Compound  Symmetry  System  Theory  Mean atomic volume [Å^3/atom]
trigonal GeSiC  P3m1, #156  -1% uniaxial strain along [0001]  r2SCAN+SOC  14.0